Computed values

1. FeZrTaO6 in P42nm: r²SCAN+U E$_{form}$ -2.97 eV per atom